Calculated properties

aluminum antimonide (110) (Cmcm, no. 63), 4.2-Å-thick slab by LDA (remark: doubtful) -> electronic DOS in a window of about ±0.2 eV centered on the Fermi energy 0.158 states/eV per atom
TiMoN2 (P-3m1), C substituting for N, 1 in 18 by vdW-DF-C09 (remark: doubtful: it includes the strain energy of another functional's geometry) -> substitutional energy 2.58 eV
1H-CaAlSi, Ge<sub>Si</sub> defect, 1-in-8 replacement by r²SCAN -> substitutional energy -0.24 eV
MoGeSi (110) (I4mm, no. 107), 4.6-Å-thick slab by PBE -> electronic DOS in a window of about ±0.2 eV centered on the Fermi energy 0.701 states/eV per atom
LiMg<sub>14</sub>Sn (Amm2, no. 38), Li<sub>Mg</sub> (q = 0) defect (site 7 of 7), calculated in a cell of 32 atoms by r²SCAN -> average displacement of first-nearest-neighbor atoms away from the defect site -0.015 Å, maximum host-atom displacement 0.029 Å
wurtzite cadmium telluride (10-10), 16.2-Å-thick slab by PBE+D3 (remark: doubtful: it includes the strain energy of another functional's geometry) -> E<sub>surf</sub> 0.37 J/m²
AlBN<sub>2</sub>, nanosheet by rSCAN -> E<sub>vac</sub> − E<sub>VBM</sub> 5.50 eV
Pd5PtGe3 (Amm2) by PBEsol -> electronic DOS in a window of about ±0.2 eV centered on the Fermi energy 0.238 states/eV per atom
cuprite-type silver(I) oxide, v<sub>O</sub> (q = 0) defect, 48-atom supercell, O-rich conditions by LDA -> E<sub>f</sub> 0.77 eV
NiAg<sub>2</sub>Al<sub>3</sub> (P4/mmm, no. 123), H<sub>i</sub> (q = 0) defect, calculated in a cell of 24 atoms by LAK -> electronic DOS in a window of about ±0.4 eV centered on the Fermi energy 0.259 states/eV per atom
InGa2P3 (P63mc), neutral In vacancy, 36-atom cell by r²SCAN -> average displacement of first-nearest-neighbor atoms away from the defect site -0.253 Å, maximum host-atom displacement 0.370 Å
Ta<sub>4</sub>MoWC<sub>2</sub>N<sub>4</sub> (Cm, no. 8) by PET-MAD-S 1.6 (machine-learned potential) -> polycrystalline transverse sound velocity 3.348 km s⁻¹, Debye characteristic temperature from elastic data 493.9 K
MgCd<sub>2</sub>Se<sub>3</sub> (P6<sub>3</sub>mc, no. 186) by HSE06@PBE -> calculated direct band gap 1.791 eV
layered LCO, Ge<sub>Co</sub> defect, 1-in-7 replacement by PBEsol -> a-axis length 2.836 Å, length of lattice vector c 13.91 Å, mean distance between the dopant and its 6 nearest neighbours 1.911 Å, ΔV<sub>atom</sub>/V<sub>atom</sub> 2.328 %
TiHfCN (R3m, no. 160) by PBEsol -> a-axis length 3.126 Å, length of lattice vector c 15.24 Å, crystallographic density D<sub>x</sub> 9.746 g/cc, mean nearest-neighbour distance 2.186 Å, shortest interatomic distance d<sub>min</sub> 2.159 Å
cubic cadmium sulphide (110) (F-43m, no. 216), 16.5-Å-thick slab by HSEsol -> calculated direct band gap 2.240 eV [observed: bulk CdS (sphalerite, F-43m): band gap 2.42 eV (298 K)]
MoTeSe, nanosheet by HSE06 (remark: doubtful: this k-mesh is coarse for a metal) -> work function φ 4.66 eV
CdGePAs (11-20) (R3m, no. 160), 8.2-Å-thick slab by PBEsol -> mean nearest-neighbour distance 2.361 Å, geometric slab thickness excluding atomic radii 7.144 Å, shortest interatomic distance d<sub>min</sub> 2.215 Å
WIr3O8 (Immm), Bi replacing Ir (site 1 of 2), site fraction 1/6 by PBE -> a-axis length 6.467 Å, b 6.571 Å, length of lattice vector c 6.593 Å, mean distance between the dopant and its 6 nearest neighbours 2.239 Å, ΔV<sub>atom</sub>/V<sub>atom</sub> 4.653 %
CdMgSSe (11-20) (R3m, no. 160), 8.4-Å-thick slab by LAK -> E<sub>vac</sub> − E<sub>CBM</sub> 3.74 eV
ZrTiSe<sub>4</sub> (P2/m, no. 10), nanosheet, 1 monolayer by MACE-MPA-0 (machine-learned potential) (remark: doubtful: it includes the strain energy of another functional's geometry) -> formation energy per atom -1.20 eV atom⁻¹
trisodium vanadate (100) (I-42m, no. 121), 10.0-Å-thick slab by PET-OMAD-S+D3(BJ) (machine-learned potential) -> E<sub>surf</sub> 1.02 J/m²
ThRu<sub>2</sub>Ge<sub>2</sub> (I4/mmm, no. 139), As<sub>Ge</sub> defect, 1-in-10 replacement by PBEsol -> substitutional energy -0.26 eV
ScAl<sub>5</sub>N<sub>6</sub> (C2/m, no. 12), S<sub>N</sub> defect (site 2 of 2), 1-in-18 replacement by PBEsol -> substitutional energy 4.76 eV
Sr<sub>2</sub>ZrTiO<sub>6</sub> (I4/m, no. 87) by vdW-DF-cx (remark: doubtful: it includes the strain energy of another functional's geometry) -> formation energy per atom -3.44 eV atom⁻¹
Ta<sub>2</sub>NbCN<sub>2</sub> (Amm2, no. 38) by PBE (remark: without LO-TO splitting) -> ω<sub>max</sub>(Γ) 742 1/cm
AuP<sub>2</sub>I (Pmma, no. 51) by r²SCAN -> electronic DOS in a window of about ±0.4 eV centered on the Fermi energy 0.476 states/eV per atom
BaSr<sub>2</sub>Hg<sub>3</sub> (P-3m1, no. 164) by PBEsol -> formation energy per atom -0.58 eV atom⁻¹
K<sub>3</sub>RbNa<sub>4</sub>Te<sub>4</sub> (P-43m, no. 215) by PBEsol -> Voigt–Reuss–Hill shear modulus 5.43 GPa, Young's modulus (Voigt–Reuss–Hill average) 14.70 GPa, ΔH<sub>mix</sub> relative to RbNaTe (F-43m) and KNaTe (F-43m) 1.062 meV per atom, ν<sub>H</sub> 0.353, longitudinal wave speed c<sub>L</sub> in a polycrystal 2.897 km s⁻¹, polycrystalline transverse sound velocity 1.382 km s⁻¹
ZrTiC<sub>2</sub> (11-20) (R-3m, no. 166), 9.6-Å-thick slab by PBEsol -> mean nearest-neighbour distance 2.119 Å, geometric slab thickness excluding atomic radii 7.883 Å, shortest interatomic distance d<sub>min</sub> 2.030 Å
Ti<sub>2</sub>CoNiSi<sub>2</sub> (Pmn2<sub>1</sub>, no. 31), Ni<sub>Ti</sub> (q = 0) defect (site 2 of 2), 24-site supercell, all Δμ = 0 relative to the elemental phases by PBE -> E<sub>f</sub> 1.69 eV
periclase (magnesia), (110) slab, 6.0-Å-thick slab by r²SCAN -> E<sub>vac</sub> − E<sub>CBM</sub> 2.37 eV [observed: MgO (rocksalt, Fm-3m): electron affinity 0.85 eV (300 K)]